formula, case, method, remark, result
Co on the Al site at the coincidence interface between Al3Sc(111) and O-terminated α-quartz SiO2(0001), "solute at its lowest-energy site, one per 0.87 nm², with SiO2 strained 1.7% and 1.7% to fit a 3:4 surface-cell match at 30° rotation", r²SCAN, "an idealized interface, with no sites tried inside the SiO2; the partner has distorted; a lower structure may exist", shortest Co-Al distance from the solute 2.24 Å; Bader charge of the Co solute -4.05 e; Hirshfeld magnetic moment of the Co solute 0.00 μB; Voronoi volume of the Co solute 13.4 Å³
gas-phase reaction Y(OiPr)3 → YH(OiPr)2 + Me2CO, -, PBE0-D3(BJ), not checked against measurements, reaction enthalpy at 298 K 230.9 kJ/mol; reaction entropy at 298 K and 1 bar 174 J/(mol K)
gaseous Fe(dmbd), "name: (2,3-dimethylbutadiene)iron", ωB97M-V//ωB97X-D3(BJ), a ground state's spin is unsure; the ion may have a lower form, Fe 4s share of the extra electron's orbital in the relaxed anion 36 %; C 2p share of the extra electron's orbital in the relaxed anion 32 %; C 2s share of the extra electron's orbital in the relaxed anion 4 %; share of the extra electron's orbital in the relaxed anion that lies outside the free atoms' occupied shells 23 %; root-mean-square radius of the extra electron's orbital in the relaxed anion 2.6 Å
gas-phase reaction WCl3(OiPr)3 → WCl3(OiPr)2 + OiPr, -, r2SCAN-D4//PBE0-D3(BJ), not checked against measurements, bond dissociation enthalpy at 298 K 310.3 kJ/mol
SiMe4 adsorbed on bare RuAl(110), "molecular adsorption, coverage 1.00 nm⁻²", r2SCAN+rVV10, -, net Bader charge on the adsorbate 0.00 e; work function change on adsorption -0.74 eV
an isolated pair of neutral Na and Si atoms, "lowest electronic state found, head-on collision, by centre-of-mass energy", scalar-relativistic r2SCAN, not checked against measurements, distance of closest approach (at 1 eV) 1.890 Å; distance of closest approach (at 3 eV) 1.715 Å; distance of closest approach (at 10 eV) 1.385 Å; distance of closest approach (at 30 eV) 1.059 Å; distance of closest approach (at 100 eV) 0.789 Å; distance of closest approach (at 300 eV) 0.581 Å
the aqueous cleavage of the Ge-O bond of Ge(OH)3-OGe(OH)3 (a cluster model of GeO2) by water (helped by NH3), "3 further explicit waters, etchant at 1 mol/L, associative path", PBE0-D3(BJ)/SMD//B3LYP-D4, this method missed its lab check, "Gibbs energy barrier at 25 °C (largest rise from the reactants or any minimum reached first) 31.1 kJ/mol; log10 of the Eyring rate per bond in s⁻¹ (25 °C, 1 mol/L of etchant) 7.3"
O vacancy with one extra H atom near the interface between (001)-oriented bixbyite In2O3 and an amorphous Al2O3 overlayer, "in bixbyite In2O3, 4.7 Å from interface 1", HSE06, one site in one model; the passivant doesn't stay bonded at the defect; its depth differs with its charge; not checked against measurements, passivation reaction energy (negative if exothermic) exchanging atoms with H2 molecules (Fermi level at mid-gap of bixbyite In2O3) -1.04 eV